{"formula": "SiIOC(CH3)(CHC(CH3)(O))* on Si-terminated IrSi(011) (b < a < c setting)", "xc": "rev-vdW-DF2", "net Bader charge on the adsorbate [e]": -0.62, "work function change on adsorption (one adsorbate per 1.57 nm²) [eV]": -0.21, "highest harmonic wavenumber of the adsorbate [cm-1]": 3061}
{"formula": "Pca2_1 ZrO2 (111) slab in vacuum (8 cation layers)", "case": "polar axis: c, adsorbates: none", "xc": "one-shot HSE06 on r2SCAN+rVV10 orbitals and geometries", "remark": "not checked against measurements; includes the effect of the field from its faces' net charge", "excess energy per surface area (mean of both faces, relative to the crystal) [J/m²]": 1.320, "energy relative to the bulk monoclinic (P21/c) phase [meV per cation]": 298.1}